First-principles data

In$_{2}$AlP$_{2}$Sb [P3m1, No. 156] by HSE06 hybrid DFT (remark: doubtful) -> calculated energy band gap 0.21 eV
Sr$_{2}$Fe$_{2}$OS$_{2}$F$_{2}$ [I4/mmm, No. 139] by PBEsol+DMFT -> calculated energy band gap 2.46 eV
RuFeP$_{4}$ [P2/m, No. 10] by M05 -> calculated energy band gap 1.74 eV
ordered Ga$_{0.5}$Al$_{0.5}$BSb$_{2}$ [Cm, No. 8] by HSE06 hybrid DFT -> calculated energy band gap 0.72 eV